- OH⁻-induced splitting of Si(OH)₃-NHCH₃ (SiCN model cluster) at its Si–N bond under aqueous conditions, 1 M etchant, 3 more waters treated explicitly, associative channel: LC-ωPBE-D3(BJ)/SMD//B3LYP-D4 (remark: this method missed its lab check; in ωB97M-V/SMD it lies below a neighboring minimum, so is no barrier from that side) Gibbs free energy change at 25 °C from the isolated reactants to the third transition state (transfer of hydrogen) 2.9 kJ mol⁻¹
- ethylenediamine-assisted hydrolysis of the Si–Si bond in the silicon cluster model SiH₂(SiH₃)-SiH₃ in aqueous solution, 1 M etchant, 3 more waters treated explicitly, associative channel: ωB97M-V/C-PCM//B3LYP-D4 (remark: this method missed its lab check; in ωB97M-V/SMD it lies below a neighboring minimum, so is no barrier from that side) Gibbs free energy change at 25 °C from the isolated reactants to the third transition state (transfer of hydrogen) 63.4 kJ mol⁻¹
- aqueous cleavage of the Si-H bond of Si-H on the dimer of a nine-atom cage cut from Si(100) and capped with H (a cluster model of silicon) by OH⁻, 1 M etchant, 3 more waters treated explicitly, associative channel: ωB97M-V/SMD//B3LYP-D4 (remark: this method missed its lab check; in ωB97M-V/SMD it lies below a neighboring minimum, so is no barrier from that side) Gibbs free energy change at 25 °C from the isolated reactants to the third transition state (transfer of hydrogen) 58.8 kJ mol⁻¹
- HF-induced splitting of the Si–N bond in a water-solvated silicon nitride cluster (Si(NHSiH₃)F₂-NHSiH₃), 1 M etchant, 3 more waters treated explicitly, associative channel: ωB97M-V/C-PCM//B3LYP-D4 (remark: this method missed its lab check; no saddle was found, so a constrained structure stands in for it) ΔG(separated reactants → Si-N cleavage TS3) at 25 °C 1.7 kJ mol⁻¹
- HF₂⁻-induced splitting of Si(GeH₃)₂(OH)-GeH₃ (SiGe model cluster) at its Si–Ge bond under aqueous conditions, 1 M etchant, 3 more waters treated explicitly, associative channel: ωB97M-V/SMD//B3LYP-D4 (remark: this method missed its lab check; in ωB97M-V/SMD it lies below a neighboring minimum, so is no barrier from that side) Gibbs free energy change at 25 °C from the isolated reactants to the third transition state (transfer of hydrogen) 59.1 kJ mol⁻¹
- cleavage of the W–O bond by HCl in water for the WO₂(OH)-OWO₂OH cluster model of WO₃, with 3 extra waters treated explicitly, 1 mol L⁻¹ preassembled etchant, metal first coordinates the incoming group: r²SCAN-D4/SMD//B3LYP-D4 (remark: this method missed its lab check; no saddle was found, so a constrained structure stands in for it; in ωB97M-V/SMD it lies below a neighboring minimum, so is no barrier from that side; includes the metal's uptake of water; the metal may hold too few waters; forms with a further bridge, which can be much lower, were left out) ΔG(separated reactants → W-O cleavage TS3) at 25 °C 8.6 kJ mol⁻¹
- HF-assisted Si(NHSiH₃)₂F-NHSiH₃ + H2O reaction (aqueous Si–N cleavage, silicon nitride cluster model), 1 M etchant, 3 more waters treated explicitly, associative channel: r²SCAN-D4/SMD//B3LYP-D4 (remark: this method missed its lab check) ΔG(separated reactants → Si-N cleavage TS3) at 25 °C 26.2 kJ mol⁻¹, Gibbs free energy of the product complex relative to the separated reactants at 25 °C -18.4 kJ mol⁻¹
- aqueous reaction Y(OH)₂(H₂O)-OSi(OH)₃ + F⁻ (Y–O cleavage, Y silicate cluster model), 3 added explicit waters, c(etchant) = 1 mol/L, via initial addition of the new group to the metal: ωB97M-V/SMD//B3LYP-D4 (remark: this method missed its lab check; in ωB97M-V/SMD it lies below a neighboring minimum, so is no barrier from that side; the vibrations don't confirm a saddle; includes the metal's uptake of water; the metal may hold too few waters; forms with a further bridge, which can be much lower, were left out) ΔG(separated reactants → Y-O cleavage TS3) at 25 °C -16.2 kJ mol⁻¹
- splitting of the silicon–nitrogen bond of Si(OH)₂-NH in the Si(OH)₂NH(SiH₂NH)₂ ring, a molecular model of silicon nitride, on reaction with H₃PO₄ in water, 1 M etchant, 3 more waters treated explicitly, associative channel: ωB97M-V/SMD//B3LYP-D4 (remark: this method missed its lab check) ΔG(separated reactants → Si-N cleavage TS3) at 25 °C 21.1 kJ mol⁻¹, Gibbs free energy of the product complex relative to the separated reactants at 25 °C -46.4 kJ mol⁻¹
- the aqueous cleavage of the B-O bond of BF2-OSi(OH)3 (a cluster model of borosilicate glass) by HF with H3O⁺, 3 further explicit waters, etchant at 1 mol/L, its parts already together, associative path: r²SCAN-D4/SMD//B3LYP-D4 (remark: this method missed its lab check; no saddle was found, so a constrained structure stands in for it) ΔG(separated reactants → B-O cleavage TS3) at 25 °C 39.0 kJ mol⁻¹
- aqueous reaction Si(OH)F₂-NHSiH₃ + HF₂⁻ (Si–N scission, SiN_x cluster model), 1 M etchant, 3 more waters treated explicitly, associative channel: ωB97M-V/C-PCM//B3LYP-D4 (remark: this method missed its lab check; no saddle was found, so a constrained structure stands in for it; in ωB97M-V/SMD it lies below a neighboring minimum, so is no barrier from that side) ΔG(separated reactants → Si-N cleavage TS3) at 25 °C -5.0 kJ mol⁻¹
- aqueous cleavage of the Ga-O bond of Ga(OH)2(H2O)-OZn(OH)(H2O)2 (a cluster model of an oxide of In, Ga, Zn or Sn, such as IGZO or ITO) by oxalic acid, 3 added explicit waters, c(etchant) = 1 mol/L, via initial addition of the new group to the metal: ωB97M-V/C-PCM//B3LYP-D4 (remark: this method missed its lab check; in ωB97M-V/SMD it lies below a neighboring minimum, so is no barrier from that side; includes the metal's uptake of water; the metal may hold too few waters; forms with a further bridge, which can be much lower, were left out) Gibbs free energy change at 25 °C from the isolated reactants to the third transition state (transfer of hydrogen) -35.3 kJ mol⁻¹
- aq. H₂O₂ oxidation of GeH₂(OH)-SGeH₃ (Ge-S bond, GeS₂ cluster model), 1 M etchant, +3 explicit H2O, multi-step oxidation: r²SCAN-D4/SMD//B3LYP-D4 (remark: this method missed its lab check; no saddle was found, so a constrained structure stands in for it) G(TS3, Ge-O forming) − G(separated reactants) at 25 °C -107.4 kJ mol⁻¹
- aqueous cleavage of the Si-Si bond of SiH2(OH)-SiH2PH2 (a cluster model of phosphorus-doped silicon) by HF2⁻, 1 M etchant, 3 more waters treated explicitly, associative channel: ωB97M-V/C-PCM//B3LYP-D4 (remark: this method missed its lab check; in ωB97M-V/SMD it lies below a neighboring minimum, so is no barrier from that side) relative free energy of TS3 (3 H transfers, 25 °C, isolated reactants = 0) 45.6 kJ mol⁻¹
- Si-O bond breaking by F⁻(aq) in SiO₂ modeled as a SiF₃-OSi(OH)F₂ cluster, 1 M etchant, 3 more waters treated explicitly, associative channel: PBE0-D3(BJ)/SMD//B3LYP-D4 (remark: this method missed its lab check; in ωB97M-V/SMD it lies below a neighboring minimum, so is no barrier from that side) Gibbs free energy change at 25 °C from the isolated reactants to the third transition state (transfer of hydrogen) -13.7 kJ mol⁻¹
- aqueous cleavage of the Si-N bond of Si(NH2)2-NH in the ring Si(NH2)2NH(SiH2NH) (a cluster model of silicon nitride) by water, associative mechanism, in pure water, 3 extra water molecules treated explicitly: ωB97M-V/C-PCM//B3LYP-D4 (remark: this method missed its lab check; in ωB97M-V/SMD it lies below a neighboring minimum, so is no barrier from that side) ΔG(isolated reactants → TS3) at 25 °C with Si-N bond breaking and H transfer in TS3 -5.5 kJ mol⁻¹